r²SCAN predicts that TaSb3O8 (space group No. 7) (remark: signs depend on the cell's orientation) has a piezoelectric charge coefficient d31 of 12.7 pC/N, a piezoelectric charge coefficient d32 of 0.5 pC/N, a piezoelectric charge coefficient d33 of -1.0 pC/N and a piezoelectric charge coefficient d35 of 0.5 pC/N.
r²SCAN+rVV10 and r²SCAN gives BiSnBS4 (space group P21) (remark: signs depend on the cell's orientation) a piezoelectric charge coefficient d34 of -3.8 pC/N and a piezoelectric charge coefficient d36 of -1.0 pC/N.
r²SCAN predicts that Be2TeSe (space group P-4m2) (remark: signs depend on the cell's orientation) has a piezoelectric charge coefficient d15 of -4.8 pC/N and a piezoelectric charge coefficient d31 of -2.3 pC/N.
r²SCAN predicts that Sr6Ta2O11 (space group No. 1) (remark: signs depend on the cell's orientation) has a piezoelectric charge coefficient d11 of -1.6 pC/N, a piezoelectric charge coefficient d12 of 1.3 pC/N, a piezoelectric charge coefficient d13 of 0.4 pC/N, a piezoelectric charge coefficient d14 of -0.3 pC/N, a piezoelectric charge coefficient d15 of -0.5 pC/N and a piezoelectric charge coefficient d16 of -2.3 pC/N.
r²SCAN+rVV10 and r²SCAN predicts that InSbSe (space group Cm) (remark: signs depend on the cell's orientation) has a piezoelectric charge coefficient d31 of 3.4 pC/N, a piezoelectric charge coefficient d32 of -0.4 pC/N, a piezoelectric charge coefficient d33 of -6.4 pC/N and a piezoelectric charge coefficient d35 of -11.7 pC/N.
r²SCAN+U and HSE06 gives CaSc2MoO6 (space group No. 1) (remark: signs depend on the cell's orientation) a piezoelectric charge coefficient d21 of -0.7 pC/N, a piezoelectric charge coefficient d22 of -0.5 pC/N, a piezoelectric charge coefficient d23 of -0.1 pC/N, a piezoelectric charge coefficient d24 of -5.1 pC/N, a piezoelectric charge coefficient d25 of -1.8 pC/N and a piezoelectric charge coefficient d26 of -6.0 pC/N.
r²SCAN+rVV10 and r²SCAN gives Sr5OS4 (space group No. 79) (remark: signs depend on the cell's orientation) a piezoelectric charge coefficient d14 of -0.3 pC/N, a piezoelectric charge coefficient d15 of 0.1 pC/N, a piezoelectric charge coefficient d31 of -1.0 pC/N and a piezoelectric charge coefficient d33 of 5.4 pC/N.
r²SCAN predicts that Ba2GeSi3O10 (space group No. 4) (remark: signs depend on the cell's orientation) has a piezoelectric charge coefficient d34 of -0.2 pC/N and a piezoelectric charge coefficient d36 of 0.0 pC/N.
r²SCAN gives Zn3CrN4 (space group No. 31) (remark: signs depend on the cell's orientation) a piezoelectric charge coefficient d15 of 2.5 pC/N, a piezoelectric charge coefficient d24 of 7.1 pC/N, a piezoelectric charge coefficient d31 of 2.7 pC/N, a piezoelectric charge coefficient d32 of 1.4 pC/N and a piezoelectric charge coefficient d33 of -3.7 pC/N.
r²SCAN gives PtGeTe (space group No. 198) (remark: signs depend on the cell's orientation) a piezoelectric charge coefficient d14 of 1.8 pC/N.
r²SCAN predicts that LaScGe2O7 (space group No. 5) (remark: signs depend on the cell's orientation) has a piezoelectric charge coefficient d14 of 5.4 pC/N, a piezoelectric charge coefficient d16 of 1.3 pC/N, a piezoelectric charge coefficient d21 of 1.2 pC/N, a piezoelectric charge coefficient d22 of -4.1 pC/N, a piezoelectric charge coefficient d23 of -1.5 pC/N and a piezoelectric charge coefficient d25 of 4.4 pC/N.
r²SCAN+rVV10 and r²SCAN gives rhombohedral boron nitride (remark: signs depend on the cell's orientation) a piezoelectric charge coefficient d15 of 1.6 pC/N, a piezoelectric charge coefficient d22 of -0.5 pC/N, a piezoelectric charge coefficient d31 of 0.0 pC/N and a piezoelectric charge coefficient d33 of -3.3 pC/N.
r²SCAN predicts that ZrAsO4 (space group No. 8) (remark: signs depend on the cell's orientation) has a piezoelectric charge coefficient d31 of 1.8 pC/N, a piezoelectric charge coefficient d32 of -1.6 pC/N, a piezoelectric charge coefficient d33 of 0.2 pC/N and a piezoelectric charge coefficient d35 of 4.8 pC/N.
r²SCAN+rVV10 and r²SCAN predicts that Sr9As4S15 (space group No. 160) (remark: signs depend on the cell's orientation) has a piezoelectric charge coefficient d15 of -3.8 pC/N, a piezoelectric charge coefficient d22 of -1.3 pC/N, a piezoelectric charge coefficient d31 of -2.7 pC/N and a piezoelectric charge coefficient d33 of 8.4 pC/N.
r²SCAN+rVV10 and r²SCAN gives WMo3Te4Se4 (space group No. 156) (remark: signs depend on the cell's orientation) a piezoelectric charge coefficient d15 of -0.1 pC/N, a piezoelectric charge coefficient d22 of 0.3 pC/N, a piezoelectric charge coefficient d31 of 0.0 pC/N and a piezoelectric charge coefficient d33 of -0.2 pC/N.
r²SCAN+U and HSE06 predicts that MnP4O12 (space group No. 4) (remark: signs depend on the cell's orientation) has a piezoelectric charge coefficient d14 of 0.4 pC/N, a piezoelectric charge coefficient d16 of 1.3 pC/N, a piezoelectric charge coefficient d21 of -1.2 pC/N, a piezoelectric charge coefficient d22 of 1.6 pC/N, a piezoelectric charge coefficient d23 of 2.4 pC/N and a piezoelectric charge coefficient d25 of 1.7 pC/N.
r²SCAN predicts that Ag3Ga2AlSe6 (space group No. 82) (remark: signs depend on the cell's orientation) has a piezoelectric charge coefficient d14 of -13.5 pC/N, a piezoelectric charge coefficient d15 of -0.2 pC/N, a piezoelectric charge coefficient d31 of -0.1 pC/N and a piezoelectric charge coefficient d36 of -1.3 pC/N.
r²SCAN+rVV10 and r²SCAN gives GeSbP (space group No. 6) (remark: signs depend on the cell's orientation) a piezoelectric charge coefficient d11 of -5.7 pC/N, a piezoelectric charge coefficient d12 of -0.9 pC/N, a piezoelectric charge coefficient d13 of 1.1 pC/N, a piezoelectric charge coefficient d15 of 0.5 pC/N, a piezoelectric charge coefficient d24 of 2.3 pC/N and a piezoelectric charge coefficient d26 of -2.6 pC/N.
r²SCAN predicts that InAlN2 (space group Pmc21) (remark: signs depend on the cell's orientation) has a piezoelectric charge coefficient d15 of 5.4 pC/N, a piezoelectric charge coefficient d24 of 5.2 pC/N, a piezoelectric charge coefficient d31 of 2.4 pC/N, a piezoelectric charge coefficient d32 of 3.0 pC/N and a piezoelectric charge coefficient d33 of -5.2 pC/N.
r²SCAN+U and HSE06 predicts that NiV3O8 (space group P1) (remark: signs depend on the cell's orientation) has a piezoelectric charge coefficient d11 of -1.2 pC/N, a piezoelectric charge coefficient d12 of -0.1 pC/N, a piezoelectric charge coefficient d13 of 2.9 pC/N, a piezoelectric charge coefficient d14 of 0.7 pC/N, a piezoelectric charge coefficient d15 of -3.2 pC/N and a piezoelectric charge coefficient d16 of -4.3 pC/N.
r²SCAN+U and HSE06 gives MnFe3Te4 (space group No. 8) (remark: signs depend on the cell's orientation) a piezoelectric charge coefficient d11 of -0.7 pC/N, a piezoelectric charge coefficient d12 of 0.2 pC/N, a piezoelectric charge coefficient d13 of 0.7 pC/N, a piezoelectric charge coefficient d15 of 4.7 pC/N, a piezoelectric charge coefficient d24 of -3.4 pC/N and a piezoelectric charge coefficient d26 of 3.8 pC/N.
r²SCAN and PBEsol+U predicts that Er3BeCrS7 (space group P63) (remark: signs depend on the cell's orientation) has a piezoelectric charge coefficient d14 of 0.0 pC/N, a piezoelectric charge coefficient d15 of 5.7 pC/N, a piezoelectric charge coefficient d31 of 0.4 pC/N and a piezoelectric charge coefficient d33 of -5.5 pC/N.
r²SCAN gives Ga3AlP4 (space group No. 121) (remark: signs depend on the cell's orientation) a piezoelectric charge coefficient d14 of 1.4 pC/N and a piezoelectric charge coefficient d36 of 1.4 pC/N.
r²SCAN+rVV10 and r²SCAN predicts that MoTeS (space group No. 160) (remark: signs depend on the cell's orientation) has a piezoelectric charge coefficient d15 of -6.6 pC/N, a piezoelectric charge coefficient d22 of -4.8 pC/N, a piezoelectric charge coefficient d31 of 0.4 pC/N and a piezoelectric charge coefficient d33 of -11.4 pC/N.
r²SCAN+rVV10 and r²SCAN gives ZnBeTe2 (space group No. 26) (remark: signs depend on the cell's orientation) a piezoelectric charge coefficient d15 of 1.1 pC/N, a piezoelectric charge coefficient d24 of 0.8 pC/N, a piezoelectric charge coefficient d31 of 0.5 pC/N, a piezoelectric charge coefficient d32 of 0.7 pC/N and a piezoelectric charge coefficient d33 of -1.8 pC/N.
r²SCAN gives Ga2SbP (space group I-42d) (remark: signs depend on the cell's orientation) a piezoelectric charge coefficient d14 of 4.0 pC/N and a piezoelectric charge coefficient d36 of 4.2 pC/N.
r²SCAN+U and HSE06 gives ZnV3O8 (space group No. 45) (remark: signs depend on the cell's orientation) a piezoelectric charge coefficient d15 of 1.9 pC/N, a piezoelectric charge coefficient d24 of -1.9 pC/N, a piezoelectric charge coefficient d31 of 0.3 pC/N, a piezoelectric charge coefficient d32 of -2.6 pC/N and a piezoelectric charge coefficient d33 of 1.7 pC/N.
r²SCAN gives Zn3InGaO6 (space group No. 160) (remark: signs depend on the cell's orientation) a piezoelectric charge coefficient d15 of -2.3 pC/N, a piezoelectric charge coefficient d22 of 1.0 pC/N, a piezoelectric charge coefficient d31 of -0.8 pC/N and a piezoelectric charge coefficient d33 of 2.1 pC/N.
r²SCAN predicts that La3AgSiS7 (space group No. 173) (remark: signs depend on the cell's orientation) has a piezoelectric charge coefficient d14 of -3.5 pC/N, a piezoelectric charge coefficient d15 of -6.6 pC/N, a piezoelectric charge coefficient d31 of -4.7 pC/N and a piezoelectric charge coefficient d33 of 7.2 pC/N.
r²SCAN predicts that CaY2ZrO6 (space group No. 146) (remark: signs depend on the cell's orientation) has a piezoelectric charge coefficient d11 of -0.9 pC/N, a piezoelectric charge coefficient d14 of 1.4 pC/N, a piezoelectric charge coefficient d15 of -2.7 pC/N, a piezoelectric charge coefficient d22 of -0.3 pC/N, a piezoelectric charge coefficient d31 of 0.0 pC/N and a piezoelectric charge coefficient d33 of -3.6 pC/N.
r²SCAN+rVV10 and r²SCAN predicts that MgZnSe2 (space group No. 115) (remark: signs depend on the cell's orientation) has a piezoelectric charge coefficient d15 of -5.9 pC/N and a piezoelectric charge coefficient d31 of -2.0 pC/N.
r²SCAN+U and HSE06 predicts that BaMnSi3O9 (space group No. 188) (remark: signs depend on the cell's orientation) has a piezoelectric charge coefficient d22 of -0.3 pC/N.